MnP2S6 (R3) by r2SCAN+rVV10 -> energy above hull 41 meV/atom, cohesive energy 3.64 eV/atom, density 2.73 g/cm³
C13H12N2O4 (P21) by r2SCAN+rVV10 shifted to the HSE06 gap -> refractive index at 589 nm (at 15° from a) 1.62, refractive index at 589 nm (at 18° from c) 1.91, refractive index at 589 nm (along b) 1.93
RuOF (P42/m) by r²SCAN -> quadrupole coupling size (O) 4.47 MHz, highest NQR line (O) 1.34 MHz, field gradient Vzz (F) -9.70 ×10²¹ V/m², field gradient's asymmetry (F) 0.85
Pd14InTe (P4/mmm) by r²SCAN -> nearest neighbours (Pd–Pd) 2.76 Å, nearest neighbours (Pd–Te) 2.78 Å, nearest neighbours (Pd–In) 2.79 Å
Li2MnBr6 (P-31m) by r2SCAN+U+rVV10 -> nearest neighbours (Mn–Br) 2.48 Å, nearest neighbours (Li–Br) 2.66 Å
C10H19NO (P21) by r2SCAN+rVV10 -> nearest neighbours (H–N) 1.02 Å, nearest neighbours (C–H) 1.09 Å, nearest neighbours (C–O) 1.24 Å
NaPb (I41/acd) by r2SCAN + spin-orbit coupling -> valence spin splitting 0.00 meV, valence spin splitting coefficient α 0.00 eV Å, conduction spin splitting 0.00 meV, conduction spin splitting coefficient α 0.00 eV Å
Rb2Bi2US6 (C2/m) by r2SCAN+rVV10 -> energy above hull 0.0 meV/atom, cohesive energy 4.01 eV/atom, density 5.06 g/cm³, formation energy with spin-orbit coupling -1.106 eV/atom